Simulation summary

1. CuTe in F-43m: PBE near-Fermi-level density of states (DOS, window half-width ≈ 0.2 eV) 0.798 states/eV per atom, mean carrier speed at the Fermi energy 5.853 10⁵ m/s